formula	case	theory	remark	result
Cl on O's site in amorphous InGaZnO4 (cooled at 3 K/ps)	mean over sites	DD-PBE0	a learned potential made the glass; not checked against measurements; some of its traps are shallow in r2SCAN, and may ionise in a larger cell	trap depth E_c − E_t (+/-) -0.41 eV
O2 as a molecular interstitial in an amorphous oxide with cation composition In:Zn = 5:1	at a site beside a void where it rests at charge 0 as a triplet O2 molecule, with O bonded to no metal, and O bonded to no metal	HISS	a learned potential made the glass; not checked against measurements, and a related check on crystals missed; one site in one model; includes a lasting rearrangement of the glass	trap depth E_c − E_t (0/-) 1.00 eV; trap depth E_c − E_t (-/2-) 0.98 eV
substitutional N on the O site in amorphous In-Ga-O (In:Ga = 1:2)	at an O site originally bonded to Ga at 1.94 Å, Ga at 1.97 Å, In at 2.19 Å	HSE06	a learned potential made the glass; not checked against measurements, and a related check on crystals missed; the RPA puts such levels lower in energy; one site in one model	trap depth E_c − E_t (+/-) 0.98 eV
substitutional N at the O site in a-InGaZnO with In:Ga:Zn = 1:3:2	at an O site originally bonded to Ga at 1.86 Å, Ga at 1.87 Å, Ga at 2.19 Å, In at 2.30 Å	DD-PBE0	a learned potential made the glass; not checked against measurements, and a related check on crystals missed; a single hole may be bound too weakly; one site in one model; includes a lasting rearrangement of the glass	trap depth E_c − E_t (+/0) 1.21 eV; trap level E_t − E_v (+/0) 2.69 eV
substitutional N at the O site in a-InGaZnO with In:Ga:Zn = 2:1:3	at an O site originally bonded to Ga at 1.86 Å, Zn at 1.99 Å, Zn at 2.07 Å, In at 2.24 Å	HSE06	a learned potential made the glass; not checked against measurements, and a related check on crystals missed; the RPA puts such levels lower in energy; one site in one model	trap depth E_c − E_t (+/-) 1.22 eV
interstitial O in a non-crystalline In-Ga-Zn mixed oxide (In:Ga:Zn = 3:2:1 by moles of metal)	at a site where it rests at charge 0 as a peroxide ion, with O bonded to Ga at 1.94 Å, Ga at 2.00 Å, and O bonded to Zn at 1.97 Å, Zn at 2.35 Å	r2SCAN	a learned potential made the glass; not checked against measurements, and a related check on crystals missed; a single hole may be bound too weakly; one site in one model	trap depth E_c − E_t (0/-) 0.75 eV; trap depth E_c − E_t (-/2-) 0.72 eV; trap level E_t − E_v (0/-) 0.66 eV; trap level E_t − E_v (-/2-) 0.70 eV
substitutional F at the O site in a-InGaZnO with In:Ga:Zn = 2:2:1	at an O site originally bonded to Ga at 1.83 Å, Zn at 1.99 Å, In at 2.18 Å	r2SCAN	a learned potential made the glass; not checked against measurements; one site in one model; in a larger cell the conduction band may take its electrons	trap depth E_c − E_t (+/-) -1.15 eV
O_i defect in amorphous In-Ga oxide, cation ratio In:Ga = 1:5	at a site where it rests at charge 0 as a peroxide ion, with O bonded to Ga at 1.97 Å, Ga at 2.01 Å, and O bonded to Ga at 1.92 Å, Ga at 2.02 Å	r2SCAN	a learned potential made the glass; not checked against measurements, and a related check on crystals missed; a single hole may be bound too weakly; one site in one model	trap depth E_c − E_t (0/-) 0.65 eV; trap depth E_c − E_t (-/2-) 1.49 eV; trap level E_t − E_v (0/-) 1.26 eV; trap level E_t − E_v (-/2-) 0.43 eV
peroxo defect of charge +2 arising from hole self-trapping in noncrystalline Ga-Zn oxide (Ga:Zn molar ratio 2:1)	on atoms within a few Å of an O site at the top of the valence band, originally bonded to Ga at 1.82 Å, Zn at 1.90 Å, Zn at 1.93 Å	DD-PBE0	a learned potential made the glass; not checked against measurements, and a related check on crystals missed; one site in one model	trap depth E_c − E_t (2+/0) 3.13 eV; trap level E_t − E_v (2+/0) 1.53 eV
an O vacancy in amorphous In-Ga-Zn oxide (In:Ga:Zn = 1:2:1)	171-atom sample no. 5	r2SCAN	a learned potential made the glass; not checked against measurements; the RPA puts such levels lower in energy; corrected for the glass's own relaxation	defect level +2/0 below E_C (positive = below the CBM), with each charge state at its minimum-energy site 0.02 eV
oxygen vacancy in amorphous In–Ga–Zn–O (In:Ga:Zn = 3:1:1)	168-atom sample no. 3	DD-PBE0	a learned potential made the glass; not checked against measurements	defect level +2/0 below E_C (positive = below the CBM), with each charge state at its minimum-energy site 0.09 eV
(O2)_i in amorphous In–Ga–Zn–O (In:Ga:Zn = 1:1:2)	at a site beside a void where it rests at charge 0 as a triplet O2 molecule, with O bonded to no metal, and O bonded to no metal	HISS	a learned potential made the glass; not checked against measurements, and a related check on crystals missed; one site in one model	trap depth E_c − E_t (0/-) 1.03 eV